{"compound": "isolated Ag adatom at the B-type step (triangular microfacet) on Ir(111)", "method": "RPBE", "remark": "the same calculation in r2SCAN+rVV10 missed its lab check on barriers", "activation energy for adatom hopping on the upper terrace [eV]": 0.087, "ledge diffusion barrier, hopping at the foot of the step [eV]": 0.315, "barrier for adatom descent by rolling over the step edge, from the upper-edge site [eV]": 0.259, "Ehrlich–Schwoebel barrier for hopping (step-descent saddle energy minus terrace saddle energy) [eV]": 0.125}
{"compound": "In2S3 (monolayer, structure type α-In2Se3)", "system": "in a form with sixfold metals and the middle anion off-centre, on its own relaxed lattice", "method": "r2SCAN+rVV10", "remark": "not checked against measurements", "total energy minus that of the polar structure [meV per 5-atom cell]": -51.94}